DFT results

Compound & Space group & Functional & Atomic volume [A^3/atom] \\
\hline
Cs$_{2}$CuInCl$_{6}$ & R$\bar{3}$m & r2SCAN+rVV10 & 26.9 \\